Computed values

crystal; symmetry; case; functional; remark; result; observed
α-cristobalite SiO2(101) with 4.9 single silanols per nm²; -; reaction O-H* + Si(NMe2)4 → O-Si(NMe2)3* + HNMe2 (first ligand exchange), 1.63 nm² cell; r2SCAN+rVV10; -; calculated gap of the thin slab with its surface states (after the step, with any gaseous product gone) 4.25 eV; -
CH3 adsorbed on Si-terminated NbSi2(10-12) precovered with 7.8 CH3 per nm²; -; surface cell area 1.53 nm²; rev-vdW-DF2; "the surface itself rearranges; the layer rearranges into a higher form than its reference, and a lower one may exist; may include a further rebuilding of the surface"; "shortest bond from adsorbate C to surface Si 1.91 Å; shortest bond from adsorbate C to surface Nb 2.74 Å; shortest bond from adsorbate H to surface Nb 2.10 Å; longest C-H bond length within the adsorbate 1.14 Å"; -
a-InGaZnO (In:Ga:Zn = 3:2:1); -; no defects introduced; HSE06 ΔSCF on r2SCAN geometries; "such values missed their lab check; a learned potential made the glass"; "change in the mean binding-energy difference O 1s less Ga 2p (relative to crystalline β-Ga2O3, mean over 8 quenched samples) -0.36 eV; change in the mean binding-energy difference O 1s less Ga 2p (relative to crystalline β-Ga2O3, lowest of 8 quenched samples) -0.41 eV; change in the mean binding-energy difference O 1s less Ga 2p (relative to crystalline β-Ga2O3, highest of 8 quenched samples) -0.26 eV; scatter (1σ) of the change in the mean binding-energy difference O 1s less Ga 2p (over 8 quenched samples) 0.05 eV; change in the mean binding-energy difference O 1s less In 3d (relative to crystalline In2O3, mean over 8 quenched samples) 0.06 eV; change in the mean binding-energy difference O 1s less In 3d (relative to crystalline In2O3, lowest of 8 quenched samples) -0.04 eV"; -
HF-modified β-Ga2O3(010) (5.8 HF nm⁻² adsorbed, hydroxylated starting surface with terminal/bridging OH = 5.8/5.8 nm⁻²); -; reaction HF(g) → HF(surface, split or whole), 1.37 nm² surface cell; HSE06//r2SCAN+rVV10; "not checked against measurements; the starting surface has a lower form"; "mean reaction energy (from zero up to this coverage) -1.02 eV; mean reaction energy (from 4.4 per nm² up to this coverage) -0.90 eV"; -
gallium nitride; -; interstitial rhodium atom, charge +2, spin 1/2, about Cs symmetry, nucleus: N with 4 Ga at 1.95 to 2.02 Å and 1 Rh at 2.41 Å, 2.41 Å from the atom with the most spin; r2SCAN on HSE06 geometries; -; "quadrupole coupling eQVzz/h of ¹⁴N -0.68 MHz; net spin on the atom (in its Voronoi cell) 0.142 electrons"; -
1 ML H(fcc)/Ru(0001); -; "N atom (in a molecule with no bond to the surface; bonded to 2 C and Si) of intact adsorbed SiMe3(NEt2), surface concentration Γ = 0.99 nm⁻²"; RPBE ΔSCF on r2SCAN+rVV10 geometries; "its lab check passed, but had no case like this; at best metastable, as a reacted form is lower; the hole is probably overscreened in this small cell"; core-level N 1s binding energy (from the Fermi level, calibrated to one measured line) 397.68 eV; -
metathesis reaction RuOF4 + Al(C2H5)3 → RuO(C2H5)F3 + Al(C2H5)2F in the gas phase; -; -; ωB97X-D3(BJ); -; "Ru-F distance (reacting bond in the first reactant) 1.83 Å; Ru-F Mayer bond order (reacting bond in the first reactant) 0.83; Hirshfeld charge on the Ru in the first reactant 1.00 e; Al-C distance (reacting bond in the second reactant) 1.96 Å; Al-C Mayer bond order (reacting bond in the second reactant) 1.03; Hirshfeld charge on the Al in the second reactant 0.57 e"; -
Zn_Hf defect near the interface between amorphous HfO2 and the amorphous InGa3Zn2O8 beneath it; -; z = 1.3 Å into a-HfO2 (z = 0 at interface 2), bonding neighbors: 6 O; HSE06; "one site in one model; a metastable level; a broken-symmetry spin state; this method missed its lab check"; "transition level above valence band of amorphous InGa3Zn2O8 (+1/0) 0.60 eV; transition level below conduction band of amorphous InGa3Zn2O8 (+1/0) 2.26 eV; transition level above valence band of amorphous HfO2 (+1/0) 0.53 eV; transition level below conduction band of amorphous HfO2 (+1/0) 5.02 eV"; -
amorphous In-Ga-Zn oxide (In:Ga:Zn = 4:1:1); -; "In atom (bonded to 6 O; 3.85 Å from the defect) at an O vacancy (charge 0; the missing O was bonded to 4 In; nearest metals In at 1.9 Å, In at 2.2 Å, In at 2.3 Å, In at 2.7 Å and In at 3.9 Å)"; r2SCAN; "not checked against measurements; a learned potential made the glass; with the core hole its sign may differ"; "initial-state In 1s binding-energy shift (relative to its element's mean in the defect-free film) -0.22 eV; initial-state In 1s binding-energy shift (relative to the same atom without the defect) 0.06 eV"; -
greenockite (cadmium sulfide); -; interstitial manganese atom; r2SCAN+rVV10; -; "Bader charge of the Mn atom (defect charge +2) 1.23 e; Bader charge of the Mn atom (defect charge +1) 0.82 e"; -
(CH3)2NNH2* → N(CH3)2* + NH2* on CH2CHCH2/Mo(110) (CH2CHCH2 precoverage = 2.7 nm⁻²); -; surface cell area 1.12 nm²; optB88-vdW//rev-vdW-DF2; "the same calculation in rev-vdW-DF2 missed its lab check on clean surfaces' barriers; the layer rearranges into a higher form than its reference, and a lower one may exist; any barrier to entering the layer is left out"; energy of the transition state relative to the gas-phase reactant -0.82 eV; -
germanium; -; palladium substitutional, lowest-energy configuration for each charge state; HSE06; the spin is unsure; "lowest principal value of the elastic dipole (positive if it expands the crystal) (charge -1, Fermi level at the valence band top) -6.6 eV; middle principal value of the elastic dipole (positive if it expands the crystal) (charge -1, Fermi level at the valence band top) -1.9 eV; highest principal value of the elastic dipole (positive if it expands the crystal) (charge -1, Fermi level at the valence band top) 7.5 eV"; -
thermal ALD of Rh on Rh(211) from Rh(acac)3, then O3; -; doses: 10 Pa for 2 s then 100 Pa for 10 s, with 5 s purges, acac: acetylacetonate; a mean-field microkinetic model on optB88-vdW//rev-vdW-DF2 (worse than guessing on published processes); "this model missed its lab check; every site acts as a step edge in the model; the model has no sink for the precursor's carbon, so any that stays limits growth; crowding rests on a rough rule; saturation is unsure, as dense layers rebuild the surface"; lowest temperature of the ALD window (scanned from 50 to 400 °C) 100 °C; -
hydroxylated α-Al2O3(0001) (15.3 bridging OH/nm²); -; "C atom (in a molecule with no bond to the surface; bonded to 3 H and C; one of 3 alike) of intact adsorbed (3-aminopropyl)triethoxysilane, surface concentration Γ = 0.73 nm⁻²"; PBEsol ΔSCF on r2SCAN+rVV10 geometries; not checked against measurements; core-level C 1s binding-energy shift (relative to C bonded to 3 H and C in gaseous APTES) -0.32 eV; -
a-Ga-Zn-O (cation ratio Ga:Zn = 2:1); -; "Zn atom (bonded to 4 O; 3.49 Å from the defect) at an O vacancy (charge 0; the missing O was bonded to 2 Ga and 1 Zn; nearest metals Ga at 1.5 Å, Ga at 1.5 Å, Zn at 2.3 Å, Ga at 2.9 Å and Ga at 3.3 Å)"; r2SCAN; "such values missed their lab check; a learned potential made the glass"; "quadrupole coupling C_Q of ⁶⁷Zn -19.2 MHz; field-gradient asymmetry η 0.70"; -
substitutional H at the Ru site 4.2 Å below the Ru/Si-terminated (110) surface of CsCl-type RuSi; -; H at the side of the vacancy, vacancy formation included; rev-vdW-DF2; this method missed its lab check on pure metals; substitution energy (H taken from gaseous ½ H2, Ru returned to solid Ru) 2.75 eV; -
zinc-blende GaP; F-43m; Se on P's site; r2SCAN with HSE06 band edges + a hydrogenic model with r2SCAN's band mass; this method missed its lab check; "transition level above valence band (+1/0) 2.23 eV; transition level below conduction band (+1/0) 0.03 eV"; "GaP (F-43m): defect level below the conduction band = 0.105 eV (for Se, donor); GaP (zincblende, F-43m): defect level below the conduction band = 0.102 eV (for Se, donor)"
amorphous In-Ga-Zn oxide (In:Ga:Zn = 1:3:2); -; "O atom (bonded to 2 Ga and 1 Zn; 2.87 Å from the defect) at an O vacancy holding two H (charge 0; as two H on metals; the missing O was bonded to 1 Ga and 3 Zn; nearest metals Zn at 1.7 Å, Zn at 2.0 Å, Ga at 2.3 Å, Zn at 2.9 Å and Ga at 3.2 Å)"; r2SCAN; "such values missed their lab check; a learned potential made the glass"; "quadrupole coupling C_Q of ¹⁷O 4.00 MHz; field-gradient asymmetry η 0.81"; -
a-In-Ga-O (cation ratio In:Ga = 2:1); -; "11 non-hydroxyl O atoms (those within 4 Å of the defect) at interstitial H (charge -1; as a hydroxyl; nearest metals Ga at 2.5 Å, In at 2.5 Å, In at 2.9 Å, In at 2.9 Å and Ga at 2.9 Å)"; r2SCAN; "not checked against measurements; a learned potential made the glass; metals trap two of the electrons, and in HSE06 such forms are almost never as stable as charge +1; includes a lasting rearrangement of the glass; without the cell's charged background, about 0.2 eV higher per unit of positive charge"; mean initial-state O 1s binding-energy shift (relative to the same atoms without the defect) -0.01 eV; -
bare monoclinic HfO2(-111); -; "O atom (bonded to H and O, and to Hf of the surface; donating an H bond to O) of intact adsorbed H2O2, coverage 0.76 per nm²"; r2SCAN on r2SCAN+rVV10 geometries; "at best metastable, as a reacted form is lower; less sure, as electrons probably drifted into a level that the hole pulls down"; "Bader charge of O (with the core hole, counting its charge) -0.41 e; adsorbate's gain of Bader electrons with the core hole (which overstates the charge transfer) 0.31"; -
tetragonal strontium titanate; -; nickel substituting for titanium, charge -1, spin 1/2, about C1 symmetry, nucleus: O with 1 Ni at 1.90 Å, 1 Ti at 1.99 Å and 4 Sr at 2.65 to 2.77 Å, 1.9 Å from the atom with the most spin; r2SCAN on HSE06 geometries; "some of the distortion may be the host's own; in a test radical the isotropic part was over 25% off the all-electron value"; "isotropic ¹⁷O hyperfine coupling a -9.90 MHz; axial ¹⁷O hyperfine coupling b (A∥ = a + 2b) 3.39 MHz"; -
a-In-Zn-O (cation ratio In:Zn = 1:5); -; "Zn atom (bonded to 5 O; to 4 O without the defect; 2.73 Å from the defect) at interstitial H (charge +1; as a hydroxyl; nearest metals Zn at 2.4 Å, Zn at 2.5 Å, Zn at 2.5 Å, Zn at 2.6 Å and Zn at 2.6 Å)"; r2SCAN; "not checked against measurements; a learned potential made the glass; includes a lasting rearrangement of the glass; without the cell's charged background, about 0.2 eV higher per unit of positive charge; with the core hole its sign may differ"; "initial-state Zn 1s binding-energy shift (relative to its element's mean in the defect-free film) -0.27 eV; initial-state Zn 1s binding-energy shift (relative to the same atom without the defect) -0.15 eV"; -
N2H4 adsorbed on Ir(111) precovered with 2.5 Me-amd per nm²; -; 1.61 nm² cell, Me-amd: N,N'-dimethylacetamidinate; rev-vdW-DF2; -; "net Bader charge on the adsorbate 0.17 e; work function change on adsorption -0.07 eV; highest harmonic wavenumber of the adsorbate 3317 cm-1"; -
Al(N(CH3)2) adsorbed on Al/Co-terminated CoAl(110) precovered with 14.3 Al per nm²; -; 0.91 nm² cell; rev-vdW-DF2; -; "net Bader charge on the adsorbate -0.35 e; work function change on adsorption -0.79 eV; highest harmonic wavenumber of the adsorbate 2991 cm-1"; -
elementary step Al(CH3)3* → Al(CH3)2* + CH3* over the Al termination of Al3Ti(110) in the presence of preadsorbed bromine (8.6 atoms/nm²); -; surface cell area 1.4 nm²; RPBE//rev-vdW-DF2; "the surface itself rearranges; the layer rearranges into a lower form than its reference; an adsorbed state may be short-lived; it may split as it lands; the layer has a lower arrangement that the search missed; counts from the reactant's rearranged layer; the top may be too high, as its layer is in a higher form than the reactant's; may include a further rebuilding of the surface; the reactant is unbound in this method, so this means little"; activation barrier from the adsorbed reactant 1.17 eV; -
clean Al(111); -; "C atom (in CH3; bonded to 3 H, and to Al of the surface) of the adsorbed product of the step OMe* → O* + CH3* (earlier: OMe is adsorbed alone), surface concentration Γ = 0.91 nm⁻²"; r2SCAN on r2SCAN+rVV10 geometries; the product may have lower forms; "Bader charge of C (ground state) -0.73 e; Bader charge of C (with the core hole, counting its charge) -1.34 e; adsorbate's gain of Bader electrons with the core hole (which overstates the charge transfer) 0.33"; -
a-Ga-Zn-O (cation ratio Ga:Zn = 1:2); -; "Zn atom (bonded to 4 O; 3.58 Å from the defect) at an O vacancy holding one H (charge -1; as H on metal; the missing O was bonded to 1 Ga and 2 Zn; nearest metals Zn at 1.3 Å, Zn at 2.0 Å, Ga at 2.7 Å, Ga at 3.2 Å and Ga at 3.4 Å)"; HSE06 on r2SCAN geometries; "such values missed their lab check; a learned potential made the glass; metals trap two of the electrons, and in HSE06 such forms are almost never as stable as charge +1"; quadrupole coupling C_Q of ⁶⁷Zn -19.8 MHz; -
adsorbate-free GaAs(110); -; "etch step *GaF + HF(g) → *GaF-F + H (on 1 As) (HF splitting its H-F bond; once the site has reacted with 1 HF), 1.35 nm² surface cell"; r2SCAN+rVV10; "the saddle covers only a later part of the step; charges from the smooth valence density"; "Bader charge of the reacting Ga atom at the transition state 0.96 e; Bader charge of the reacting As atom at the transition state -0.64 e; Bader charge of the reacting F atom at the transition state -0.73 e; Bader charge of the reacting H atom at the transition state 0.34 e"; -
gaseous Rh(NH2)F5; -; -; ωB97M-V//ωB97X-D3(BJ); spin-contaminated; ground-state spin multiplicity 2; -
magnesium oxide; -; copper substituting for magnesium, charge +1, spin 1, about Oh symmetry, nucleus: Mg with 6 O at 2.08 to 2.11 Å, 2.98 Å from the atom with the most spin, mean of 12 alike; HSE06; the sign means little, as η is near 1; "quadrupole coupling eQVzz/h of ²⁵Mg -1.00 MHz; field-gradient asymmetry η 0.92"; -
low-density a-InGaZnO4 (ρ = 4.75 g/cm³); -; "In atom (bonded to 4 O; 2.52 Å from the defect) at two interstitial H from a split H2 (charge 0; as one H on metal and a hydroxyl; the metals nearest to either H are Zn at 1.9 Å, In at 1.9 Å, Ga at 2.4 Å, In at 2.5 Å and Zn at 3.2 Å)"; LAK on r2SCAN geometries; "such values missed their lab check, which had only other elements; a learned potential made the glass; the sign means little, as η is near 1"; quadrupole coupling C_Q of ¹¹⁵In -320 MHz; -
carbon; Fd-3m; complex formed by the vacancy and a silicon substitutional, charge -1, spin 1/2, about C2h symmetry, nucleus: C with 4 C at 1.52 to 1.56 Å, 1.52 Å from the atom with the most spin, mean of 4 alike; r2SCAN on HSE06 geometries; in a test radical the isotropic part was over 25% off the all-electron value; "isotropic ¹³C hyperfine coupling a -4.19 MHz; axial ¹³C hyperfine coupling b (A∥ = a + 2b) 2.07 MHz"; -